At the HSE06 on r2SCAN geometries level, interstitial Ni at the Ga-core 90° Lomer dislocation in GaP (F-43m) (Burgers vector 1/2⟨110⟩, line along ⟨110⟩, glide plane (001), core structure: 5/7 ring, one defect per 15.4 Å of line) (remark: not checked against measurements; the crystal between the cell's cores is strongly sheared) shows a most stable charge state (at the core, Fermi level at mid-gap) of 1 e, a most stable charge state (in the bulk, Fermi level at mid-gap) of 0.00 e and a transition level above the bulk valence band (+1/0, in the bulk) of 0.70 eV.

According to HSE06 on r2SCAN geometries, InAlP2 (P-4m2) with Cd on 6.25% of the Al sites (6.8×10²⁰ cm⁻³) (ordered alloy, periodic array of neutral dopants, at the undoped r2SCAN lattice, no spin-orbit coupling) (remark: not checked against measurements) has a number of free holes per dopant of 1 and a calculated band gap of the undoped host of 2.267 eV.

At the BEEF-vdW on rev-vdW-DF2 geometries level, an ordered monolayer of the phosphonic acid C6H7O3P (R-PO(OH)2 → RPO3* + H2, R = phenyl) on clean NiAl(110) (3.46 molecules per nm², 2 per cell) (remark: this kind of calculation missed its lab check; such changes were mostly too negative; the molecules pull a cation off the surface, and may etch it) shows a change in work function on coating of -1.76 eV.

At the r2SCAN+rVV10 level, a shorted capacitor of wurtzite AlN (0001) between WSi2(110) electrodes (8 cation planes thick, tetragonal WSi2 strained to fit the film, abrupt single-domain model, polarized from bottom to top, with one N vacancy in the outermost layer at the top interface, one per 75 Å², neutral cell, planes counted from the interface that the polarization points away from) (remark: not checked against measurements; an electrode reconstructed) shows a density of states at the Fermi level in cation plane 1 of 0.0069 per eV per cation, a density of states at the Fermi level in cation plane 2 of 0.00051 per eV per cation, a density of states at the Fermi level in cation plane 3 of 5.3e-05 per eV per cation, a density of states at the Fermi level in cation plane 4 of 2.2e-05 per eV per cation, a density of states at the Fermi level in cation plane 5 of 9.8e-05 per eV per cation and a density of states at the Fermi level in cation plane 6 of 0.0011 per eV per cation.

According to r2SCAN-D4//ωB97X-D3(BJ), the gas-phase ion-pair formation e⁻ + LaPhCl2 → LaCl2⁺ + Ph⁻ + e⁻ (remark: not checked against measurements) has a thermochemical threshold energy at 0 K of 8.21 eV.

At the harmonic transition-state theory on RPBE//rev-vdW-DF2 level, the reaction chd* → cyclo[CH2CHCHCHCHCH]* + H* on Ru(0001) precovered with 1.9 (Cp) per nm² (1.59 nm² cell, chd: 1,3-cyclohexadiene) (remark: any barrier to entering the layer is left out; may be too fast, as any rise to the separated fragments isn't counted) shows a log10 of the reaction probability per collision from the gas (300 °C, if the layer doesn't block it) of -5.2.

According to DD-PBE0 on HSE06 geometries, a Sn–Ca defect pair (Sn_Hf–Ca_Hf) in monoclinic HfO2 (charge -1, spin 1/2, about C1 symmetry, nucleus: O with 1 Sn at 2.00 Å, 1 Hf at 2.09 Å, 1 O at 2.16 Å and 1 Ca at 2.44 Å, with the most spin) (remark: this charge is never the stable one) has an isotropic ¹⁷O hyperfine coupling a of -44.7 MHz, an axial ¹⁷O hyperfine coupling b (A∥ = a + 2b) of -78.6 MHz and a net spin on the atom (in its Voronoi cell) of 0.488 electrons.

At the PBEsol on r2SCAN geometries level, interstitial O (1.2 Å outside the electrode's outer plane; nearest its centre are O at 0.0 Å, Al at 1.8 Å and Hf at 2.0 Å) in a stack of Ti3AlC(001)–amorphous HfO2–Ti3AlC(001) junction (remark: atoms' shifts narrowly missed their lab check; one small model of the interface; includes a wider rearrangement of the stack; the stack's own moments are left out) shows an initial-state O 1s binding-energy shift caused by the defect (one atom 2.9 Å from the defect's centre, the lower in value of 2 sorts there) of -0.49 eV, an initial-state O 1s binding-energy shift caused by the defect (one atom 2.9 Å from the defect's centre, the higher in value of 2 sorts there) of -0.11 eV, an initial-state Al 2p binding-energy shift caused by the defect (one atom 3.4 Å from the defect's centre) of -0.12 eV, an initial-state Hf 4f binding-energy shift caused by the defect (one atom 3.5 Å from the defect's centre) of -0.09 eV, an initial-state Ti 2p binding-energy shift caused by the defect (one atom 3.6 Å from the defect's centre) of -0.04 eV and an initial-state O 1s binding-energy shift caused by the defect (one atom 3.6 Å from the defect's centre) of 0.14 eV.

According to PW6B95-D3(BJ)//ωB97X-D3(BJ), the homogeneous gas reaction MoO2Cl2 + GeH4 → Mo(GeH3O)(OH)Cl2 (addition route) (remark: not checked against measurements) has a reaction enthalpy at 298 K of -20.3 kJ/mol.

At the rev-vdW-DF2 level, an ordered monolayer of the carboxylic acid C9H18O2 (R-COOH → RCOO* + H*, R = octyl, H* on a surface anion) on bare AlN(10-10) (2.59 molecules per nm², 2 per cell) (remark: not checked against measurements) shows a reaction energy per molecule (from the uncoated surface and the gas, negative if favourable) of -5.06 eV and a reaction energy per area (from the uncoated surface and the gas, negative if favourable) of -13.1 eV/nm².

According to r2SCAN+rVV10//rev-vdW-DF2, the reaction Ti(N(CH3)2)2Cl2* + H* → Ti(N(CH3)2)2Cl* + HCl* on Si-terminated C54-TiSi2(111) precovered with 13.9 H per nm² (1.36 nm² cell) (remark: the same calculation in rev-vdW-DF2 missed its lab check on clean surfaces' barriers; the surface itself rearranges; the barrier may be too high, as the path starts above the reactants' lowest state; the layer rearranges into a higher form than its reference, and a lower one may exist; may include a further rebuilding of the surface) has an activation barrier from the separately adsorbed reactants of 2.34 eV.

According to HSE06 on r2SCAN geometries, an In atom (neighbours O at 2.08, 2.14, 2.17, 2.17, 2.24 and 2.29 Å; nearest metal Ga at 3.23 Å; 2.13 Å from the defect) at an O vacancy (charge +2; the missing O was bonded to 3 In; nearest metals In at 1.8 Å, In at 2.1 Å, In at 2.5 Å, In at 3.3 Å and Ga at 3.3 Å) in amorphous In-Ga oxide (In:Ga = 2:1) (remark: such values missed their lab check, which had only other elements; a learned potential made the glass; includes a lasting rearrangement of the glass) has a quadrupole coupling C_Q of ¹¹⁵In of -184 MHz and a field-gradient asymmetry η of 0.28.